Computed values

## tetragonal copper dialuminide (CuAl2) (I4/mcm, no. 140), (301) face, outer planes as cut: Al/Al/Cu/Al at depths of 0.0/0.1/0.5/0.9 Å, axes: 6.0 × 6.0 × 4.9 Å
RPBE//rev-vdW-DF2 results
remark: not checked against measurements
E_surf (at mid-range chemical potentials): 1.1 J/m²

## amorphous Zr2Al2O7, reaction Zr-O + HF → Zr-F + H-O of one molecule with one Zr-O bond, at one 2.38 Å bond picked as typical, with the attacked Zr bonded to 7 O, and the leaving O to 1 Al and 3 Zr at angles of 87°, 90° and 129° to the bond
r2SCAN+rVV10 results
remark: a learned potential made the glass
theoretical HOMO–LUMO gap at Γ of the initial molecule-free cell: 3.92 eV

## surface-bound HCN on silicon-terminated tetragonal MoSi2(112)
detailed balance with unit sticking on RPBE//rev-vdW-DF2 results
remark: the same calculation in rev-vdW-DF2 missed its lab check on binding energies; the surface itself rearranges
base-10 logarithm of the desorption rate constant in s⁻¹ at 200 °C: 8.6
base-10 logarithm of the desorption rate constant in s⁻¹ at 300 °C: 10.1
base-10 logarithm of the desorption rate constant in s⁻¹ at 400 °C: 11.2

## SiH4 adsorbed on graphite(0001), non-dissociative adsorption, θ = 0.77 nm⁻²
r2SCAN+rVV10 results
net Bader charge of the adsorbate: 0.00 e
adsorption-induced work function change: 0.03 eV

## amorphous Al2O3 with 7.2 OH/nm², reaction Ru(C6H6)(chd) → Ru(C6H6)* + chd (with further changes of bonds; Ru(C6H6)(chd) = (benzene)(1,3-cyclohexadiene)ruthenium), cell footprint 1.11 nm²
ωB97M-V//r2SCAN+rVV10 results
remark: r2SCAN+rVV10 missed its lab check on barriers; a lower path may exist; crowded by its periodic images; includes a surface proton's move; one patch of a glass that a learned potential made; other bonds change too; the slab has a lower form
energy barrier with respect to the adsorbed state: 2.43 eV

## wurtzite zinc oxide (P6_3mc, no. 186), F incorporated on the O sublattice adjacent to Cu incorporated on the Zn sublattice, charge +1, spin 1/2, about Cs symmetry, nucleus: O with 4 Zn at 1.97 to 1.98 Å, 5.05 Å from the atom with the most spin
r2SCAN on HSE06 geometries results
remark: in a test radical the isotropic part was over 25% off the all-electron value
isotropic hyperfine parameter a for ¹⁷O: -2.13 MHz
electron–nuclear dipolar coupling constant T for ¹⁷O (A∥ = A_iso + 2T): -1.24 MHz

## Σ33 (225)[1-10] symmetric tilt grain boundary in fcc Al
PBEsol + Landauer transport results
remark: the same calculation in r2SCAN missed its lab check; a lower structure may exist; may depend on the cell's size; the boundary changed form in its last relaxation
Sharvin-corrected specific resistance: 0.350 fΩ m²
average electron reflection coefficient: 34.5 %
Landauer conductance per unit cross-sectional area: 0.9862 ×10¹⁵ S/m²

## 4H-silicon carbide (P6_3mc, no. 186), Ir interstitial, spin state with total moment 0 μB for defect charge +3 and 1 μB for defect charge +2
DFT (r2SCAN) results
remark: one charge is never the lowest (negative U); this method missed its lab check
charge-state transition level (2+/3+) referenced to the VBM: 0.91 eV
charge-state transition level (2+/3+) under the CBM: 1.70 eV

## Si(001)-(2×1)-Cl surface with SB steps (rebonded), reaction SiH2(g) + Cl* → SiH2Cl* (insertion in a surface bond) at a surface Si atom that is rebonded to a step, cell cross-section 4.73 nm² parallel to the surface
HSE06-D3(BJ)//r2SCAN+rVV10 with a ωB97M-V cluster correction results
remark: not checked against measurements; a structure isn't fully relaxed
adsorption energy of the reactant before it reacts (negative values mean binding): -1.63 eV

## Si-C bond breaking by H3PO4 in the water-solvated Si(OSiH3)3-CH3 cluster model of a low-permittivity organosilicate, 3 extra explicit H2O, [etchant] = 1 M, direct route, no adduct
LC-ωPBE-D3(BJ)/SMD//B3LYP-D4 results
remark: this method missed its lab check
free energy of the pre-reaction complex with respect to the isolated reactants at 25 °C: 29.2 kJ mol⁻¹
Gibbs energy of the transition state relative to the separated reactants (Si-O forms, Si-C breaks and 2 H transfers, 25 °C): 189.5 kJ/mol
relative free energy of the product complex (PC) at 25 °C, with the sum of the isolated reactants set to zero: -69.7 kJ mol⁻¹

## low-density amorphous InGaZnO4 (5.24 g/cm³), Zn atom (neighbours O at 1.96, 1.99, 2.03 and 2.05 Å; nearest metal In at 3.16 Å; 2.34 Å from the defect) at an O vacancy (charge +2; the missing O was bonded to 2 In and 2 Zn; nearest metals Zn at 2.3 Å, In at 2.5 Å, Zn at 3.1 Å, Ga at 3.3 Å and In at 3.3 Å)
r2SCAN ΔSCF results
remark: not checked against measurements; a learned potential made the glass; without the cell's charged background, about 0.2 eV higher per unit of positive charge
ΔBE(Zn 2p) relative to the Zn mean in the defect-free film: 0.65 eV

## tetragonal CoPdP (P4/nmm, no. 129), cell and coordinates from the r²SCAN meta-GGA
r2SCAN with spin–orbit coupling + Boltzmann transport with a constant mean free path results
remark: the same calculation in r2SCAN missed its lab check; the mean Hall coefficient's sign depends on the scattering that is assumed
weak-field ordinary Hall coefficient at 295 K with the magnetic field along the a axis: -14.0 ×10⁻¹⁰ m³/C
ordinary weak-field Hall coefficient at 295 K with the field along the c axis (negative for electron-like carriers): -14.7 ×10⁻¹⁰ m³/C
low-field ordinary Hall constant at 295 K, averaged over field directions (positive if hole-like): -14.2 ×10⁻¹⁰ m³/C

## amorphous gallium zinc oxide with an atomic Ga:Zn ratio of 1:5, O atom (neighbours Zn at 1.96 Å (which has 4 O), Zn at 1.97 Å (4 O), Zn at 1.99 Å (3 O), Zn at 2.02 Å (5 O); 2.98 Å from the defect) at interstitial H (charge -1; as H on metal; nearest metals Zn at 1.7 Å, Zn at 1.8 Å, Zn at 2.6 Å, Zn at 3.3 Å and Zn at 3.3 Å)
r2SCAN ΔSCF results
remark: not checked against measurements; a learned potential made the glass; usually not the lowest form at this charge; without the cell's charged background, about 0.2 eV higher per unit of positive charge
ΔBE(O 1s) relative to the O mean in the defect-free film: -0.05 eV

## wurtzite AlN containing 16.7 at.% boron relative to total cations, (0001) film, -3% epitaxial strain, one Al40B8N48 SQS supercell, single-domain state
DFT (r2SCAN) results
remark: not checked against measurements; linear only in small strains
elastic constant C11: 509 GPa
elastic constant C12: 195 GPa
elastic constant C13: 112 GPa
elastic constant C33: 431 GPa
elastic constant C44: 120 GPa

## fourth intermediate in the aqueous cleavage of the Si-N bond of Si(NH2)F2-N(SiH3)2 (a cluster model of silicon nitride) by water (helped by H3PO4), 3 further explicit waters, etchant at 1 mol/L, associative path; at this point: adduct
B3LYP-D4/C-PCM results
distance between the central Si and the leaving N: 1.729 angstrom
Si-O bond length (entering group): 1.680 angstrom
∠(new ligand–central atom–leaving group): 126 deg

## Ge(OH)3-OSiH3 + HF + H3O⁺ reaction (aqueous, Ge-O cleavage, SiGe oxide cluster model), extra explicit H2O: 3, etchant: 1 mol/L, preassociated, mechanism: associative
DLPNO-CCSD(T)/CBS//B3LYP-D4 plus ωB97M-V/SMD solvation results
remark: this method missed its lab check; the change with temperature is unreliable
log10 of the Eyring rate constant per bond (s⁻¹) at 80 °C and 1 M preassociated etchant: 4.0

## free-standing (01-11) film of 6 cation layers cut from hexagonal (P-3m1) La2O3, orientation referred to a 3.9 Å × 3.9 Å × 6.1 Å cell, 2×1 periodic cell, after adsorption of 1 H2O per 55 Å² on each face
one-shot HSE06 on r2SCAN+rVV10 orbitals and geometries results
remark: not checked against measurements; sensitive to the arrangement of H
ionization potential change ΔI compared with the bare slab (bulk valence band top to vacuum level, both faces averaged): 0.09 eV

## fluorine substituting for oxygen in amorphous indium gallium oxide with In:Ga = 1:1, O site with d(O–Ga) = 1.83 Å and d(O–In) = 2.11, 2.16 Å in the defect-free cell, εF at CBM, μ = ½E(F2) and ½E(O2)
DD-PBE0 results
remark: a learned potential made the glass; not checked against measurements; one site in one model; includes a lasting rearrangement of the glass
formation energy of the defect in the -1 charge state: 0.12 eV

## tetragonal P42/nmc Hf0.5Zr0.5O2 with Ga substituting 12.5% of the cation sites and charge-compensating vacancies on 3.12% of the O sites, 0% biaxial strain relative to the polar phase's (001) plane, lowest-energy orientation for this phase, one Hf14Zr14Ga4O62 SQS cell
r2SCAN+rVV10 results
remark: the tetragonal cell is distorted, and is tetragonal only on average
average effective coordination number of O: 3.1
average bond length of O: 2.103 angstrom

## clean In0.5Ga0.5P (110), reaction PH3(g) → PH2* + H* (dissociative adsorption; PH2 goes to the Ga atom and H to the P atom) at two bonded surface atoms (bare Ga and bare P), cell cross-section 1.36 nm² parallel to the surface
ωB97M-V//r2SCAN+rVV10 results
remark: not checked against measurements; one random arrangement of the alloy
adsorption energy of the reactant before it reacts (negative values mean binding): -0.76 eV
energy of reaction, from isolated reactants to product: -0.79 eV

## polar orthorhombic Hf0.5Zr0.5O2 (space group 29) with cation-site Gd at 6.25% and compensating O vacancies on 1.56% of the O sublattice, single-domain (001) epitaxial film at -3% in-plane biaxial strain, single Hf15Zr15Gd2O63 SQS, 1 ∥ long axis, 3 ∥ polarization defined relative to the fluorite phase
DFT (PBEsol) results
remark: not checked against measurements; functionals disagree widely
piezoelectric tensor component e33: -0.66 C/m²

## gas-phase reaction AlCl3(NH2Me) → AlCl3 + MeNH2
a collision-limit estimate on ωB97M-V//PBE0-D3(BJ) results
remark: not checked against measurements
upper limit of log10 k∞ (k∞ in s⁻¹) at 200 °C: -1.0
upper limit of log10 k∞ (k∞ in s⁻¹) at 300 °C: 2.3
upper limit of log10 k∞ (k∞ in s⁻¹) at 400 °C: 4.6

## amorphous gallium zinc oxide with an atomic Ga:Zn ratio of 5:1, O atom (bonded to 3 Ga; 2.73 Å from the defect) at interstitial H (charge +1; as a hydroxyl; nearest metals Ga at 2.3 Å, Ga at 2.4 Å, Ga at 2.5 Å, Ga at 2.5 Å and Ga at 3.1 Å)
HSE06 on r2SCAN geometries results
remark: such values missed their lab check; a learned potential made the glass
nuclear quadrupole coupling constant C_Q of ¹⁷O: 6.38 MHz

## wurtzite gallium nitride, N vacancy defect adjacent to Mg incorporated on the Ga sublattice, charge +1, spin 1/2, about Cs symmetry, nucleus: Ga with 3 N at 1.89 to 1.90 Å, with the most spin, mean of 2 alike
r2SCAN on HSE06 geometries results
remark: this charge is never the stable one
⁶⁹Ga nuclear quadrupole coupling eQV_zz/h: 76.0 MHz
site spin magnetisation (Voronoi-cell integration): 0.173 electrons